HSE06 on r²SCAN geometries run on InGaZnO4 (amorphous), In atom (bonded to 5 O; 3.78 Å from the defect) at an O vacancy holding one H (charge +1; as H on metal; the missing O was bonded to 2 In and 1 Ga; nearest metals Ga at 1.9 Å, In at 2.1 Å, In at 2.7 Å, In at 3.5 Å and In at 3.6 Å) (remark: such values missed their lab check, which had only other elements; a learned potential made the glass; the sign means little, as η is near 1) finished: quadrupole coupling C_Q of ¹¹⁵In = -91 MHz